{"formula": "SrPbHf₂O₆", "sg": "Imm2, #44", "case": "+2% axial strain along [001] at fixed cross-section", "xc": "r2SCAN", "total energy per atom referenced to zero strain [meV per atom]": 4.785, "tension-positive uniaxial stress [GPa]": 5.316}
{"formula": "half-Heusler ZrRhBi", "case": "(001) plane strained biaxially by +1%", "xc": "MACE-MPA-0+D3(BJ) (machine-learned potential)", "total energy per atom referenced to zero strain [meV per atom]": 3.017, "average of the two in-plane principal stresses (tension taken as positive) [GPa]": 2.205}
{"formula": "Cs2Ac2SeS3", "sg": "Pm", "case": "-0.8% uniaxial strain along [100]", "xc": "PET-MAD-S 1.6 (machine-learned potential)", "total energy per atom referenced to zero strain [meV per atom]": 0.349, "tension-positive uniaxial stress [GPa]": -0.385}
{"formula": "BeZn₃S₄", "sg": "P4̄3m, #215", "case": "+1.6% [001] uniaxial strain", "xc": "r2SCAN+D3(BJ)", "total energy per atom referenced to zero strain [meV per atom]": 1.057, "tension-positive uniaxial stress [GPa]": 1.204}